{"formula": "Te at the Σ5 (210)[001] symmetric tilt grain boundary in fcc Ag", "case": "one solute atom per 0.75 nm²", "xc": "r²SCAN", "remark": "not checked against measurements", "ΔE_seg,FS from substitutional bulk Ag, minimum-energy site on either fracture surface, negative if bound [eV]": -1.87}